Calculated properties

According to HSE, monoclinic Cr₇Mg₁₆N₂₄W [Pm, monoclinic] has a calculated Eg of 0.87 eV.

At the r²SCAN level, tetragonal Ca₃Rh₂ [I4/mmm, tetragonal] (no spin) shows a ΔHf of -0.30 eV atom⁻¹.